sandwich of m-phase HfO2(010) between tungsten (110) slabs (oxygen content raised by 5.6 atoms per nm²), O atom (bonded to 3 Hf at 2.04 to 2.09 Å; 3.0 Å from the defect's centre; 4.4 Å into the monoclinic HfO2(010) from the electrode's outer plane) at Si on Hf's site (2.0 Å into the monoclinic HfO2(010) from the electrode's outer plane) in a stack by r²SCAN ΔSCF (remark: atoms' shifts narrowly missed their lab check; one small model of the interface; includes a wider rearrangement of the stack; the oxide's binding energies are probably too high) → core-level O 1s binding energy (from the Fermi level, calibrated to one measured line) 530.76 eV
reaction Ru(C6H6)(chd)* → Ru(cyclo[CH2CHCHCHCHCH])(C6H6)* + H* on Al-terminated RuAl(100) precovered with 1.9 CH3CH(CH2)CH3 per nm², 1.61 nm² cell, chd: 1,3-cyclohexadiene by harmonic transition-state theory on r²SCAN+rVV10//rev-vdW-DF2 (remark: the same calculation in rev-vdW-DF2 missed its lab check on clean surfaces' barriers; may be too fast, as any rise to the separated fragments isn't counted) → log10 of the forward rate constant in s⁻¹ (200 °C) 4.1, log10 of the forward rate constant in s⁻¹ (300 °C) 5.7, log10 of the forward rate constant in s⁻¹ (400 °C) 6.8, log10 of the reaction probability per collision from the gas (300 °C, if the layer doesn't block it) -6.7
alpha-quartz germanium oxide, P on the Ge site adjacent to Y on the Ge site, charge +1, spin 1/2, about C1 symmetry, nucleus: Ge with 4 O at 1.74 Å, 4.42 Å from the atom with the most spin by DFT-HSE06 (remark: a lower, rearranged state exists; the isotropic part lacks core polarization) → isotropic ⁷³Ge hyperfine coupling a 0.78 MHz, axial ⁷³Ge hyperfine coupling b (A∥ = a + 2b) -0.02 MHz
amorphous In2O3, O atom (bonded to 4 In; 3.61 Å from the defect) at interstitial H (charge -1; as a hydroxyl; nearest metals In at 2.6 Å, In at 2.7 Å, In at 2.8 Å, In at 3.5 Å and In at 3.6 Å) by DFT-r2SCAN (remark: not checked against measurements; a learned potential made the glass; the structure isn't a minimum in HSE06; it may ionize in a larger cell; metals trap two of the electrons, and in HSE06 such forms are almost never as stable as charge +1; includes a lasting rearrangement of the glass; without the cell's charged background, about 0.2 eV higher per unit of positive charge; with the core hole its sign may differ) → initial-state O 1s binding-energy shift (relative to its element's mean in the defect-free film) 0.14 eV, initial-state O 1s binding-energy shift (relative to the same atom without the defect) -0.07 eV
initially unpassivated ruthenium (10-10) surface with iodine adsorbed to an areal density of 13.1 atoms/nm², 0.92 nm² cell by r²SCAN+rVV10 (remark: a rebuilt layer, which a real surface needn't reach; its electronic state is in doubt; r2SCAN+rVV10's magnetism here may be an artefact) → number of broken back bonds in the cell 8
reaction Co(EtCp)2* → Co(cyclo[C(CHCH3)CHCHCHCH])(EtCp)* + H* on Co/Si-terminated CoSi2(110) by harmonic transition-state theory on optB88-vdW//rev-vdW-DF2 (remark: the same calculation in rev-vdW-DF2 missed its lab check on barriers) → log10 of the forward rate constant in s⁻¹ (200 °C) 2.7, log10 of the forward rate constant in s⁻¹ (300 °C) 4.4, log10 of the forward rate constant in s⁻¹ (400 °C) 5.6, log10 of the backward rate constant in s⁻¹ (300 °C, per site at unit coverages) 7.5, log10 of the reaction probability per collision from the gas (300 °C) 0.0
the reaction Rh(EtCp)(chd)* → Rh(cyclo[C(CHCH3)CHCHCHCH])(chd)* + H* on Rh(100), chd: 1,3-cyclohexadiene by optB88-vdW//rev-vdW-DF2 (remark: this method puts whole depositions too far uphill; a bond is so stretched that an adsorbate may be little more than its pieces; an adsorbate's ring lies on the surface, and has nearly left its metal) → reaction energy (each species adsorbed separately) -3.04 eV
non-crystalline SnO2, one Kr atom, at one cell's bottleneck, in a ring of 5 Sn and 5 O atoms, centred 1.62 Å from the nearest atom of the undisturbed glass, closest contact Kr to O 2.47 Å by r²SCAN+rVV10 (remark: not checked against measurements; a learned potential made the glass; bonds of the glass change) → barrier to permeation (highest point of the easiest path through the glass, relative to the free gas) 4.99 eV, barrier to diffusion (highest point of the easiest path through the glass, relative to the lowest site) 4.69 eV, zero-point correction to the barrier to permeation 0.02 eV
NH2O⁻ attack on SiH2(GeH3)–H (molecular model of SiGe) in water with rupture of the Si–H bond, 3 further explicit waters, etchant at 1 mol/L, associative path by ωB97M-V/SMD//B3LYP-D4 (remark: this method missed its lab check; the vibrations don't confirm a saddle) → Gibbs energy of the first transition state relative to the separated reactants (Si-O forms, 25 °C) 29.8 kJ/mol
interstitial H near the interface of pseudomorphic Si on Si0.75Ge0.25(001), 2.7 Å into the Si0.75Ge0.25 from interface 1, bonded to 2 Si at charge +1, bonded to 1 Si at charge -1 by DFT-r2SCAN (remark: one site in one model; the same calculation in HSE06 missed its lab check) → transition level above valence band of Si0.75Ge0.25 (+1/-1) 0.37 eV
gas-phase ligand-exchange reaction SiBr4 + SiH2Cl2 → SiHBr3 + SiHBrCl2 by ωB97M-V//ωB97X-D3(BJ) → Eckart tunneling factor at the highest transition state (100 °C) 1, Eckart tunneling factor at the highest transition state (200 °C) 1, Eckart tunneling factor at the highest transition state (300 °C) 1, Eckart tunneling factor at the highest transition state (400 °C) 1
reaction CH3OH* → CH3* + OH* on Ir(211) precovered with 1.6 hfac per nm², 1.82 nm² cell, hfac: hexafluoroacetylacetonate by r²SCAN+rVV10//rev-vdW-DF2 (remark: the same calculation in rev-vdW-DF2 missed its lab check on clean surfaces' barriers) → activation barrier from the adsorbed reactant 1.74 eV, reverse activation barrier from the separately adsorbed products 2.46 eV
α-cristobalite SiO2(101) with a single-silanol density of 4.9 nm⁻², reaction O-H* + GaCl3 → O-GaCl2* + HCl (first ligand exchange), 1.63 nm² cell by HSE06-D3(BJ)//r²SCAN+rVV10 with a CCSD(T) cluster correction (remark: r2SCAN+rVV10 missed its lab check on barriers) → activation barrier (from the adsorbed state) 0.92 eV, transition-state energy (relative to the separated reactants) -0.41 eV, reverse barrier (from the adsorbed products) 0.60 eV
(Y, Mo) co-doped monoclinic HfO2 (P21/c) with 6.25% Y and 3.12% Mo on the cation sites, stress-free, one quasi-random Hf29Y2MoO64 cell by DFT-r2SCAN (remark: not checked against measurements) → energy relative to the polar Pca21 phase -51.9 meV per formula unit
germanium, substitutional Cd dopant, at the measured lattice, charge -1, spin 1/2, about Cs symmetry, nucleus: Ge with 4 Ge at 2.44 to 2.46 Å, 6.25 Å from the atom with the most spin, mean of 2 alike by DFT-HSE06 (remark: probably depends on the cell's size; sensitive to the k-mesh) → net spin on the atom (in its Voronoi cell) 0.029 electrons, net s spin on the atom (in its PAW sphere) 0.001 electrons, net p spin on the atom (in its PAW sphere) 0.017 electrons, net d spin on the atom (in its PAW sphere) 0.001 electrons
titanium monocarbide in Fm-3m, oxygen trapped by the titanium vacancy, O next to 5 Ti and 2 C, host C displaced off the lattice sites, including the vacancy's formation, O taken from H2O with release of H2, removed Ti referred to the pure element by PBEsol on rescaled r²SCAN geometries (remark: not checked against measurements) → solution energy (without zero-point energy) 3.60 eV, solution energy (with zero-point energy from r2SCAN) 3.38 eV
alpha-aluminium oxide in R-3c, Rh interstitial, charge +1, spin 1, about S6 symmetry, nucleus: Rh with 6 O at 2.15 Å and 2 Al at 2.24 Å, part of the defect and with the most spin by PBEsol on HSE06 geometries → net spin on the atom (in its Voronoi cell) 1.405 electrons
the aqueous reaction SiF3(NHBH2) + HF → BH2(NH2) + SiF4, undissociated molecules at 1 mol/L in pure water, no explicit solvent by ωB97M-V/C-PCM//B3LYP-D4 (remark: checked against only a few measurements) → Gibbs energy of reaction at 25 °C -70.1 kJ/mol
a bilayer of MoSiGeN4 (N-Ge-N-Mo-N-Si-N from the bottom) on MoSi2N4 in AbBcBbA CbBaBbC stacking, sites lettered from the bottom, anions in capitals, strained to a common lattice by DFT (LDA) (remark: not checked against measurements) → energy relative to AbBcBbA BaAcAaB stacking 38.41 meV per unit cell, interlayer spacing between the facing atomic planes 3.098 Å, electrostatic potential step (vacuum above minus below) 545.0 mV, interlayer shear mode of rigid layers 7.5 cm-1, interlayer breathing mode of rigid layers 22.9 cm-1
hydroxylated anatase TiO2(001) (4.7 terminal OH nm⁻²), reaction OH* + phenol → OPh* + H2O (surface group's replacement), 1.28 nm² cell by rev-vdW-DF2//r²SCAN+rVV10 (remark: not checked against measurements) → activation barrier (from the adsorbed state) 0.61 eV, transition-state energy (relative to the separated reactants) -0.20 eV, reverse barrier (from the adsorbed products) 0.19 eV, overall barrier (largest rise from any state to a later one, desorption included) 0.61 eV
pristine hexagonal La2O3(0001), O atom (in OH; bonded to H, and to 3 La of the surface; donating an H bond to O) of reacted H2O2 (split into 2 × OH (on La)), coverage 0.83 per nm² by r²SCAN ΔSCF on r²SCAN+rVV10 geometries (remark: its lab check passed, but had no case like this; the substrate's O line converged slowly; other products may be lower; a little less sure, as it converged slowly) → core-level O 1s binding-energy shift (relative to the substrate's own line) 1.99 eV, final-state (screening) part of the O 1s shift (relative to the substrate's own line) 1.07 eV
tetragonal P4mm PbZr0.5Ti0.5O3(001) ferroelectric capacitor with Al(001) electrodes under short-circuit boundary conditions, 16 cation planes thick, ending in (Zr,Ti)O2 below and PbO above, ordered alloy, fcc Al strained to fit the film, abrupt single-domain model, polarized toward the top interface by r²SCAN+rVV10 (remark: not checked against measurements; an electrode reconstructed; carriers spilled into the film in r2SCAN+rVV10, so barriers and fields reflect a pinned band edge, not the interface) → out-of-plane zero-field polarization of the structure in the film's middle 91.6 μC/cm², electric displacement field in the film's middle 93.5 μC/cm²
clean β-Ga2O3(010) slab, surface Ga atom (bonded to 3 O, and to N of the adsorbate; 0.1 Å below the adsorbate-free surface's top heavy atom) beside intact adsorbed aniline, coverage 0.73 per nm² by r²SCAN on r²SCAN+rVV10 geometries (remark: the surface is metastable, as it has a lower form) → Bader charge of Ga (ground state) 1.84 e, Bader charge of Ga (with the core hole, counting its charge) 2.23 e
an O vacancy with added H near the interface of amorphous HfO2 on amorphous InGaZnO4, 6.3 Å into the amorphous InGaZnO4 from interface 1 by DFT-HSE06 (remark: one site in one model; includes a wider rearrangement of the stack; the passivant doesn't stay bonded at the defect; its depth differs with its charge; not checked against measurements) → binding energy (positive if bound) relative to interstitial H 5.8 Å into the amorphous InGaZnO4 (Fermi level at the CBM of amorphous InGaZnO4) -0.19 eV
baddeleyite-type hafnium dioxide, Si on the Hf site adjacent to the Cu interstitial, charge -1, atom: O with 1 Si at 1.69 Å and 2 Hf at 2.09 to 2.15 Å, 1.7 Å from the defect by HSE06 ΔSCF on r²SCAN geometries (remark: such values missed their lab check) → core-level O 1s binding-energy shift (relative to the same site in the perfect crystal) 0.50 eV, core-level O 1s binding-energy shift (relative to the mean over O's sites in the perfect crystal) 0.24 eV
silicon nitride wet-etch step in which H2O cleaves the Si-N bond of the model cluster SiF3-NHSi(NH2)3 in aqueous solution, 3 further explicit waters, in pure water, associative path by ωB97M-V/SMD//B3LYP-D4 (remark: this method missed its lab check) → Gibbs energy of the reactant complex relative to the separated reactants (25 °C) 13.3 kJ/mol, Gibbs energy of the first intermediate relative to the separated reactants (adduct, 25 °C) 13.2 kJ/mol, Gibbs energy of the second intermediate relative to the separated reactants (adduct, 25 °C) -39.2 kJ/mol, Gibbs energy of the third transition state relative to the separated reactants (H transfer, 25 °C) 17.2 kJ/mol, Gibbs energy of the third intermediate relative to the separated reactants (adduct, 25 °C) -18.0 kJ/mol, Gibbs energy of the fourth transition state relative to the separated reactants (Si-N breaks and H transfer, 25 °C) 1.8 kJ/mol
single-layer SnS-type SnSiSe2 with upper Si/Se and lower Sn/Se atoms, relaxed from a polar start by r²SCAN+rVV10 (remark: not checked against measurements; another form is lower than the polar one) → valence band maximum relative to the vacuum above (at 0.80 of the way from Γ to X) -5.469 eV, conduction band minimum relative to the vacuum above (at Y) -4.411 eV
amorphous In-Zn oxide (In:Zn = 1:2), In atom (bonded to 6 O at 2.12 to 2.30 Å), defect-free, quenched sample 6 by DFT-r2SCAN (remark: such values missed their lab check, which had only other elements; a learned potential made the glass) → quadrupole coupling C_Q of ¹¹⁵In 108 MHz, field-gradient asymmetry η 0.77
zircon (ZrSiO4), H interstitial adjacent to the H interstitial, charge +1, spin 1/2, about C1 symmetry, nucleus: O with 1 Si at 1.62 Å and 2 Zr at 2.22 to 2.25 Å, 2.25 Å from the atom with the most spin by DFT-HSE06 (remark: this charge is never the stable one) → principal ¹⁷O hyperfine value (smallest in size) 1.72 MHz, principal ¹⁷O hyperfine value (middle in size) 6.76 MHz, principal ¹⁷O hyperfine value (largest in size) 7.17 MHz, core-polarization part of the isotropic ¹⁷O hyperfine coupling 0.59 MHz
gallium(III) nitride, F on the N site adjacent to Mn on the Ga site, charge -1, spin 5/2, about C1 symmetry, nucleus: Mn with 3 N at 2.04 to 2.09 Å and 1 F at 2.09 Å, part of the defect and with the most spin by DFT-HSE06 (remark: transition-metal guests' couplings missed their lab check; the orbital term is left out, and may be large) → isotropic ⁵⁵Mn hyperfine coupling a -92.8 MHz, axial ⁵⁵Mn hyperfine coupling b (A∥ = a + 2b) -3.07 MHz
amorphous InGaO_x (In/Ga = 3/1), In atom (bonded to 5 O; 2.77 Å from the defect) at interstitial H (charge -1; as a hydroxyl; nearest metals In at 2.5 Å, In at 2.6 Å, In at 2.8 Å, In at 3.0 Å and In at 3.3 Å) by DFT-r2SCAN (remark: not checked against measurements; a learned potential made the glass; it may ionize in a larger cell; metals trap two of the electrons, and in HSE06 such forms are almost never as stable as charge +1; without the cell's charged background, about 0.2 eV higher per unit of positive charge; with the core hole its sign may differ) → initial-state In 1s binding-energy shift (relative to its element's mean in the defect-free film) 0.04 eV, initial-state In 1s binding-energy shift (relative to the same atom without the defect) 0.08 eV
the reaction SiH3N(CH3)2* → SiH2N(CH3)2* + H* on Si-terminated MnP-type RhSi(011) (axes b < a < c) precovered with 10.1 F per nm², 1.58 nm² cell by harmonic transition-state theory on r²SCAN+rVV10//rev-vdW-DF2 (remark: the same calculation in rev-vdW-DF2 missed its lab check on clean surfaces' barriers; the layer has a lower arrangement that the search missed; the surface itself rearranges; counts from the reactant's rearranged layer; may include a further rebuilding of the surface; any barrier to entering the layer is left out; may be too fast, as any rise to the separated fragments isn't counted) → log10 of the reaction probability per collision from the gas (300 °C, if the layer doesn't block it) 0.0